Calculated properties

Y8Sn3Te4Se (R-3m); r²SCAN+rVV10; ρλ product along the least favorable axis: 31.7 ×10⁻¹⁶ Ω m²
TaRu3 (Pnma); r2SCAN; ρλ product along the least favorable axis: 16.9 ×10⁻¹⁶ Ω m²
titanium nitride (TiN) (P6_3/mmc); r2SCAN; ρλ product along the least favorable axis: 9.64 ×10⁻¹⁶ Ω m²
PdPt6In (P4/mmm); r2SCAN; ρλ product along the least favorable axis: 7.53 ×10⁻¹⁶ Ω m²
Y2AuSi3 (Fmmm); r2SCAN; ρλ product along the least favorable axis: 30.2 ×10⁻¹⁶ Ω m²
Ca2Au4ZnAl3 (P-4m2); r2SCAN; ρλ product along the least favorable axis: 18.5 ×10⁻¹⁶ Ω m²
InGaSn (Fmmm); r2SCAN; ρλ product along the least favorable axis: 10.0 ×10⁻¹⁶ Ω m²
La4Mn3Sb8 (I-42m); r²SCAN+rVV10; ρλ product along the least favorable axis: 185 ×10⁻¹⁶ Ω m²; spin polarization of the current: 17 %
Sc3Sn (I4/mmm); r2SCAN; ρλ product along the least favorable axis: 25.8 ×10⁻¹⁶ Ω m²; spin polarization of the current: 55 %
YSc4S6 (Cmcm); r2SCAN; ρλ product along the least favorable axis: 175 ×10⁻¹⁶ Ω m²
HoOs2 (P63/mmc); r2SCAN; ρλ product along the least favorable axis: 12.8 ×10⁻¹⁶ Ω m²
ZrNi9Sn2 (P4/mmm); r2SCAN; ρλ product along the least favorable axis: 35.0 ×10⁻¹⁶ Ω m²
CaMgGa2 (Pnma); r2SCAN; ρλ product along the least favorable axis: 30.3 ×10⁻¹⁶ Ω m²
CaAuZn (Pnma); r2SCAN; ρλ product along the least favorable axis: 17.8 ×10⁻¹⁶ Ω m²
Pb2Bi2Te5 (P-3m1); r²SCAN+rVV10; ρλ product along the least favorable axis: 760 ×10⁻¹⁶ Ω m²
LaRh3P (I4mm); r2SCAN; ρλ product along the least favorable axis: 20.6 ×10⁻¹⁶ Ω m²
YPd5Al7 (Imm2); r2SCAN; ρλ product along the least favorable axis: 34.8 ×10⁻¹⁶ Ω m²
La12RhIr6 (R-3); r2SCAN; ρλ product along the least favorable axis: 39.9 ×10⁻¹⁶ Ω m²
Cu3Au2Al (Cmmm); r2SCAN; ρλ product along the least favorable axis: 10.5 ×10⁻¹⁶ Ω m²
Ag7SeS2F2 (Imm2); r2SCAN; ρλ product along the least favorable axis: 167 ×10⁻¹⁶ Ω m²
TaMo3 (P2_1/m); r2SCAN; ρλ product along the least favorable axis: 11.2 ×10⁻¹⁶ Ω m²
W2CoRh5 (Amm2); r2SCAN; ρλ product along the least favorable axis: 20.7 ×10⁻¹⁶ Ω m²; spin polarization of the current: -32 %
Y3CoRh (P2_1/m); r2SCAN; ρλ product along the least favorable axis: 38.6 ×10⁻¹⁶ Ω m²
Mn3CoNi12 (P4/mmm); r2SCAN; ρλ product along the least favorable axis: 14.5 ×10⁻¹⁶ Ω m²; spin polarization of the current: 70 %
Y4RuIr (P2_1/c); r2SCAN; ρλ product along the least favorable axis: 33.1 ×10⁻¹⁶ Ω m²
Ni2PtUO8 (Cmmm); r²SCAN+U; ρλ product along the least favorable axis: 80.5 ×10⁻¹⁶ Ω m²; spin polarization of the current: 100 %
Y5Te5Se2 (C2/m); r²SCAN+rVV10; ρλ product along the least favorable axis: 252 ×10⁻¹⁶ Ω m²
Au5In6 (C2/m); r2SCAN; ρλ product along the least favorable axis: 16.8 ×10⁻¹⁶ Ω m²
La2MnNi4Ge3 (P-4m2); r2SCAN; ρλ product along the least favorable axis: 58.9 ×10⁻¹⁶ Ω m²
In3SnO6 (R-3); r2SCAN; ρλ product along the least favorable axis: 36.1 ×10⁻¹⁶ Ω m²
Zr3RhAl3Ge2 (P-62m); r2SCAN; ρλ product along the least favorable axis: 45.1 ×10⁻¹⁶ Ω m²
IrCuZn4 (Cmcm); r2SCAN; ρλ product along the least favorable axis: 24.8 ×10⁻¹⁶ Ω m²